At the PBEsol on rescaled r2SCAN geometries level, a substrate-free layer, 1.34 nm thick, parallel to the (110) plane of Mo in No. 229 (6 ML, T = 300 K, I ∥ [001]) (remark: not checked against measurements) shows a G_ball/W (ΔEF = -0.2 eV) of 24.2 G₀/nm, a G_ball/W (ΔEF = -0.1 eV) of 24.6 G₀/nm, a G_ball/W (ΔEF = +0.1 eV) of 26.3 G₀/nm and a G_ball/W (ΔEF = +0.2 eV) of 27.9 G₀/nm.
At the RPBE on rescaled r2SCAN geometries level, a substrate-free layer, 0.94 nm thick, parallel to the (110) plane of Rh in No. 225 (7 ML, T = 300 K, I ∥ [1-10]) (remark: not checked against measurements; functionals differ widely on its moments) shows a G_ball/W (ΔEF = -0.2 eV) of 21.0 G₀/nm, a G_ball/W (ΔEF = -0.1 eV) of 22.7 G₀/nm, a G_ball/W (ΔEF = +0.1 eV) of 21.4 G₀/nm and a G_ball/W (ΔEF = +0.2 eV) of 20.7 G₀/nm.